Calculated properties

Q: What does DFT (PBEsol) give for magnesium germanium nitride in R3m, no. 160?
A: The C33 is 299.5 GPa, the C44 is 51.79 GPa, the VRH Poisson's ratio is 0.284, the v_L (polycrystal) is 7.303 km s⁻¹, the v_t (polycrystal) is 4.011 km s⁻¹ and the elastic Debye temperature θ_D is 581.8 K.